Calculated properties

Q: What does transition-state theory on r2SCAN+rVV10 give for the reaction O-H* + HfCp(NMe2)3 → O-Hf(C5H5)(NMe2)2* + HNMe2 (HfCp(NMe2)3 = (cyclopentadienyl)tris(dimethylamido)hafnium) at a full inhibitor layer of benzotriazole (bound by benzotriazole + OH* → C6H4N3* + H2O; 2.1 per nm²) on amorphous SiO2 with 4.1 OH/nm² (1.45 nm² supercell, gas pressure 10 Pa) (remark: not checked against measurements; from a constrained structure, not a true saddle; one patch of a glass that a learned potential made; the slab has a lower form; the top may be a constrained point on the way into the layer; with estimated vibrations)?
A: The Arrhenius activation energy of the reaction from the adsorbed state at 250 °C is 0.38 eV, the base-10 logarithm of the Arrhenius A factor for reaction from the adsorbed precursor state in s⁻¹ at 250 °C is 12.1, the base-10 logarithm of the unimolecular rate constant from the adsorbed state in s⁻¹ at 250 °C is 8.4, the log10 kr (reverse reaction, kr in s⁻¹) at 250 °C is 4.1 and the log10 of the reaction probability at 250 °C is -2.3.